Calculated properties

## Cl|Ge1Si1|H at −3% strain with 3.3×10¹² electrons per cm²
VASP (PBE, rigid bands) results
Stark-induced change in the band gap: 67 meV
VG: -0.0425 V
SiO₂-equivalent thickness of the total gate capacitance: 1.67 nm